Simulation summary

According to DFT (PBEsol), CuAg (P4/nmm, no. 129) has a mean atomic volume of 14.0 Å³/atom.
According to HSE06 hybrid DFT, BiCa2ScO6 (R3, no. 146) has a calculated band gap of 3.88 eV.
According to MACE-MPA-0 (machine-learned potential), Al3ZnSc2 (Pmm2, no. 25) (remark: without LO-TO splitting) has an ω_max(Γ) of 376 cm-1.
According to OFR2, full-Heusler AlFe2Nb (Fm-3m, no. 225) (+2% (110) biaxial strain, out-of-plane dimension fixed) has a strain energy of 15.55 meV per atom and a mean in-plane stress σ_∥ (positive = tensile) of 10.12 GPa.
At the r2SCAN meta-GGA level, ordered In0.25Ga0.75P0.75Sb0.25 (R3m, no. 160) shows a mean atomic volume of 23.7 Å³/atom.
At the DFT (PBEsol) level, Bi2GeO5 (Cmc2_1, no. 36) (-0.75% equibiaxial strain in (100)) shows a softest optical mode frequency at q = 0 (negative if unstable) of 61.55 cm-1, an average ε_∞ of 5.456 and a n_avg (long-wavelength limit, mean over directions) of 2.336.
According to HSE06 hybrid DFT, Rh2MgCaGe2 (P-3m1, no. 164) has a density of states N(E) averaged over approximately E_F ± 0.2 eV of 0.485 states/eV per atom.
At the MACE-MPA-0 (machine-learned potential) level, BiIn2SbS6 (Pmn2_1, no. 31) (+0.75% equibiaxial strain in (100)) (remark: without LO-TO splitting) shows an ω_max(Γ) of 329 cm-1.
According to HSE06 hybrid DFT, Cu4RuTa (F-43m, no. 216) has a mean atomic volume of 12.7 Å³/atom.
At the DFT-LDA level, Rb2Ag2SeTe (P-6m2) (-1% biaxial strain in the (10-10) plane) shows a strain energy of 0.933 meV per atom and a mean in-plane stress σ_∥ (positive = tensile) of -0.551 GPa.
At the GW (G0W0 from PBEsol) level, SnPbSc2O6 (R-3, no. 148) shows a calculated band gap of 4.70 eV.
At the HSE06+D3 level, orthorhombic SiS2 (Ibam, no. 72) (under uniaxial strain of -1% in the [100] direction) shows a calculated minimum vertical band gap of 4.511 eV, a strain energy of 0.083 meV per atom and an axial stress under uniaxial loading (tensile positive) of -0.071 GPa.